crystal & system & theory & remark & ΔE$_B$(O 1s, initial state) with respect to the pristine-film O average [eV] & change in the atom's initial-state O 1s binding energy on introducing the defect [eV] \\
\hline
amorphous InGaZnO4 & O atom (of a hydroxyl; neighbours Zn at 2.00 Å (which has 4 O), Zn at 2.15 Å (4 O), In at 2.18 Å (6 O); H at 0.979 Å; 0.98 Å from the defect) at interstitial H (charge +1; as a hydroxyl; nearest metals Zn at 2.5 Å, Zn at 2.5 Å, In at 2.6 Å, Zn at 2.7 Å and Ga at 3.1 Å) & r2SCAN meta-GGA & not checked against measurements; a learned potential made the glass; includes a lasting rearrangement of the glass; without the cell's charged background, about 0.2 eV higher per unit of positive charge; with the core hole its sign may differ & 1.00 & 0.46 \\